At the HSE06 level, MgInAlP2Se in Pc, #7 (carriers: holes) shows a hole mass in HSE06, in the lightest direction of 0.23 mₑ, a hole mass in HSE06, in the heaviest direction of 37.26 mₑ, an assured density-of-states mass of the holes in HSE06 of 1.17 mₑ, a complexity factor of the holes in HSE06 of 3.3, an assured complexity factor of the holes in HSE06 of 3.3 and a least vertical distance from the holes' band to the next, near its edge, in HSE06 of 0.06 eV.
According to HSE06, wurtzite-derived magnesium germanium nitride (carriers: holes) has a hole mass in HSE06, in the lightest direction of 0.46 mₑ, a hole mass in HSE06, in the heaviest direction of 3.08 mₑ, an assured density-of-states mass of the holes in HSE06 of 1.52 mₑ, a complexity factor of the holes in HSE06 of 1.8, an assured complexity factor of the holes in HSE06 of 1.8 and a least vertical distance from the holes' band to the next, near its edge, in HSE06 of 0.05 eV.
At the HSE06 level, Be4TeSe3 in Pmn21, #31 (carriers: holes) shows a hole mass in HSE06, in the lightest direction of 0.34 mₑ, a hole mass in HSE06, in the heaviest direction of 1.08 mₑ, an assured density-of-states mass of the holes in HSE06 of 0.51 mₑ, a complexity factor of the holes in HSE06 of 1.0, an assured complexity factor of the holes in HSE06 of 1.0 and a least vertical distance from the holes' band to the next, near its edge, in HSE06 of 0.10 eV.
At the HSE06 level, Ga3AlN4 in Pmn21, #31 (carriers: holes) shows a hole mass in HSE06, in the lightest direction of 1.32 mₑ, a hole mass in HSE06, in the heaviest direction of 2.50 mₑ, an assured density-of-states mass of the holes in HSE06 of 2.23 mₑ, a complexity factor of the holes in HSE06 of 1.6, an assured complexity factor of the holes in HSE06 of 1.6 and a least vertical distance from the holes' band to the next, near its edge, in HSE06 of 0.01 eV.
According to HSE06, zinc aluminum telluride in I-42m, #121 (carriers: holes) has a hole mass in HSE06, in the lightest direction of 0.48 mₑ, a hole mass in HSE06, in the heaviest direction of 0.71 mₑ, an assured density-of-states mass of the holes in HSE06 of 0.46 mₑ, a complexity factor of the holes in HSE06 of 0.8, an assured complexity factor of the holes in HSE06 of 0.8 and a least vertical distance from the holes' band to the next, near its edge, in HSE06 of 0.09 eV.
According to HSE06, Ga3AsS3 in Pc, #7 (carriers: holes) has a hole mass in HSE06, in the lightest direction of 0.43 mₑ, a hole mass in HSE06, in the heaviest direction of 7.61 mₑ, an assured density-of-states mass of the holes in HSE06 of 1.23 mₑ, a complexity factor of the holes in HSE06 of 1.8, an assured complexity factor of the holes in HSE06 of 1.7 and a least vertical distance from the holes' band to the next, near its edge, in HSE06 of 0.12 eV.
According to HSE06, MgZn2BeTe4 in Pmn21, #31 (carriers: holes) has a hole mass in HSE06, in the lightest direction of 0.39 mₑ, a hole mass in HSE06, in the heaviest direction of 1.01 mₑ, an assured density-of-states mass of the holes in HSE06 of 0.51 mₑ, a complexity factor of the holes in HSE06 of 0.9, an assured complexity factor of the holes in HSE06 of 0.9 and a least vertical distance from the holes' band to the next, near its edge, in HSE06 of 0.04 eV.
According to HSE06, AlSiCN in Pmn21, #31 (carriers: holes) has a hole mass in HSE06, in the lightest direction of 0.28 mₑ, an assured density-of-states mass of the holes in HSE06 of 0.81 mₑ, a complexity factor of the holes in HSE06 of 1.5, an assured complexity factor of the holes in HSE06 of 1.5 and a least vertical distance from the holes' band to the next, near its edge, in HSE06 of 0.10 eV.
According to HSE06, Mg2CdZnTe4 in I-4 (carriers: holes) has a hole mass in HSE06, in the lightest direction of 0.66 mₑ, a hole mass in HSE06, in the heaviest direction of 0.71 mₑ, an assured density-of-states mass of the holes in HSE06 of 0.94 mₑ, a complexity factor of the holes in HSE06 of 1.6, an assured complexity factor of the holes in HSE06 of 1.6 and a least vertical distance from the holes' band to the next, near its edge, in HSE06 of 0.01 eV.
At the HSE06 level, Be2TeSe in Pna21, #33 (carriers: holes) shows a hole mass in HSE06, in the lightest direction of 0.40 mₑ, a hole mass in HSE06, in the heaviest direction of 1.04 mₑ, an assured density-of-states mass of the holes in HSE06 of 0.49 mₑ, a complexity factor of the holes in HSE06 of 0.9, an assured complexity factor of the holes in HSE06 of 0.9 and a least vertical distance from the holes' band to the next, near its edge, in HSE06 of 0.12 eV.
According to HSE06, AlAs in Pbam (carriers: holes) has a hole mass in HSE06, in the lightest direction of 0.54 mₑ, a hole mass in HSE06, in the heaviest direction of 1.12 mₑ, an assured density-of-states mass of the holes in HSE06 of 0.63 mₑ, a complexity factor of the holes in HSE06 of 0.9, an assured complexity factor of the holes in HSE06 of 0.9 and a least vertical distance from the holes' band to the next, near its edge, in HSE06 of 0.06 eV.
According to HSE06, AgGaSi3H2Br3 in P-1, #2 (carriers: holes) has a hole mass in HSE06, in the lightest direction of 0.33 mₑ, an assured density-of-states mass of the holes in HSE06 of 1.29 mₑ, a complexity factor of the holes in HSE06 of 3.5, an assured complexity factor of the holes in HSE06 of 3.5 and a least vertical distance from the holes' band to the next, near its edge, in HSE06 of 0.03 eV.
According to HSE06, AgMgBeAlTe4 in Pc, #7 (carriers: holes) has a hole mass in HSE06, in the lightest direction of 0.41 mₑ, a hole mass in HSE06, in the heaviest direction of 1.12 mₑ, an assured density-of-states mass of the holes in HSE06 of 0.58 mₑ, a complexity factor of the holes in HSE06 of 0.9, an assured complexity factor of the holes in HSE06 of 0.9 and a least vertical distance from the holes' band to the next, near its edge, in HSE06 of 0.04 eV.
According to HSE06, ZnBe3Se4 in Pmn21, #31 (carriers: holes) has a hole mass in HSE06, in the lightest direction of 0.42 mₑ, a hole mass in HSE06, in the heaviest direction of 1.19 mₑ, an assured density-of-states mass of the holes in HSE06 of 0.59 mₑ, a complexity factor of the holes in HSE06 of 0.9, an assured complexity factor of the holes in HSE06 of 0.9 and a least vertical distance from the holes' band to the next, near its edge, in HSE06 of 0.08 eV.
At the HSE06 level, Ag2HfI2Cl4 in P2/c (carriers: holes) shows a hole mass in HSE06, in the lightest direction of 0.64 mₑ, a density-of-states mass of the holes in HSE06 of 1.65 mₑ, an assured density-of-states mass of the holes in HSE06 of 1.65 mₑ, a complexity factor of the holes in HSE06 of 1.7, an assured complexity factor of the holes in HSE06 of 1.7 and a least vertical distance from the holes' band to the next, near its edge, in HSE06 of 0.39 eV.
At the HSE06 level, monoclinic copper germanium sulfide in Cc, #9 (carriers: holes) shows a hole mass in HSE06, in the lightest direction of 0.25 mₑ, a hole mass in HSE06, in the heaviest direction of 2.64 mₑ, an assured density-of-states mass of the holes in HSE06 of 1.19 mₑ, a complexity factor of the holes in HSE06 of 2.7, an assured complexity factor of the holes in HSE06 of 2.7 and a least vertical distance from the holes' band to the next, near its edge, in HSE06 of 0.03 eV.
At the HSE06 level, AgAl3AsPS2 in Pmc21, #26 (carriers: holes) shows a hole mass in HSE06, in the lightest direction of 0.24 mₑ, a hole mass in HSE06, in the heaviest direction of 5.96 mₑ, an assured density-of-states mass of the holes in HSE06 of 1.08 mₑ, a complexity factor of the holes in HSE06 of 2.3, an assured complexity factor of the holes in HSE06 of 2.3 and a least vertical distance from the holes' band to the next, near its edge, in HSE06 of 0.05 eV.
According to HSE06, Be5TeS4 in P21 (carriers: holes) has a hole mass in HSE06, in the lightest direction of 0.62 mₑ, a hole mass in HSE06, in the heaviest direction of 1.51 mₑ, an assured density-of-states mass of the holes in HSE06 of 0.83 mₑ, a complexity factor of the holes in HSE06 of 0.9, an assured complexity factor of the holes in HSE06 of 0.9 and a least vertical distance from the holes' band to the next, near its edge, in HSE06 of 0.10 eV.
According to HSE06, CdZn3Be4Se8 in P-42m, #111 (carriers: holes) has a hole mass in HSE06, in the lightest direction of 0.46 mₑ, a hole mass in HSE06, in the heaviest direction of 0.71 mₑ, an assured density-of-states mass of the holes in HSE06 of 0.45 mₑ, a complexity factor of the holes in HSE06 of 0.8, an assured complexity factor of the holes in HSE06 of 0.8 and a least vertical distance from the holes' band to the next, near its edge, in HSE06 of 0.14 eV.
At the HSE06 level, CdBeSe2 in Pna21, #33 (carriers: holes) shows a hole mass in HSE06, in the lightest direction of 0.46 mₑ, a hole mass in HSE06, in the heaviest direction of 1.28 mₑ, an assured density-of-states mass of the holes in HSE06 of 0.68 mₑ, a complexity factor of the holes in HSE06 of 0.9, an assured complexity factor of the holes in HSE06 of 0.9 and a least vertical distance from the holes' band to the next, near its edge, in HSE06 of 0.04 eV.
At the HSE06 level, Tl4In3AlS8 in Cc, #9 (carriers: holes) shows a hole mass in HSE06, in the lightest direction of 0.29 mₑ, a hole mass in HSE06, in the heaviest direction of 0.78 mₑ, an assured density-of-states mass of the holes in HSE06 of 0.52 mₑ, a complexity factor of the holes in HSE06 of 1.1, an assured complexity factor of the holes in HSE06 of 1.1 and a least vertical distance from the holes' band to the next, near its edge, in HSE06 of 0.33 eV.
At the HSE06 level, Al3SbTe3 in C2221, #20 (carriers: holes) shows a hole mass in HSE06, in the lightest direction of 0.44 mₑ, a hole mass in HSE06, in the heaviest direction of 0.68 mₑ, an assured density-of-states mass of the holes in HSE06 of 0.44 mₑ, a complexity factor of the holes in HSE06 of 0.8, an assured complexity factor of the holes in HSE06 of 0.8 and a least vertical distance from the holes' band to the next, near its edge, in HSE06 of 0.08 eV.
At the HSE06 level, AgGaAl2P2S2 in Pmc21, #26 (carriers: holes) shows a hole mass in HSE06, in the lightest direction of 0.25 mₑ, a hole mass in HSE06, in the heaviest direction of 3.00 mₑ, an assured density-of-states mass of the holes in HSE06 of 0.89 mₑ, a complexity factor of the holes in HSE06 of 1.8, an assured complexity factor of the holes in HSE06 of 1.8 and a least vertical distance from the holes' band to the next, near its edge, in HSE06 of 0.10 eV.
At the HSE06 level, MgBeTe2 in Pna21, #33 (carriers: holes) shows a hole mass in HSE06, in the lightest direction of 0.42 mₑ, a hole mass in HSE06, in the heaviest direction of 1.01 mₑ, an assured density-of-states mass of the holes in HSE06 of 0.59 mₑ, a complexity factor of the holes in HSE06 of 0.9, an assured complexity factor of the holes in HSE06 of 0.9 and a least vertical distance from the holes' band to the next, near its edge, in HSE06 of 0.03 eV.